Task: estimate the GAM result for orthorhombic NiPt2Ag2Fe5 (Pmm2) (remark: doubtful: it includes the strain energy of another functional's geometry).
Answer: formation energy referenced to the Pmmm phases of Fe5Pt4Ni and Fe5Ag4Ni -9.953 meV atom⁻¹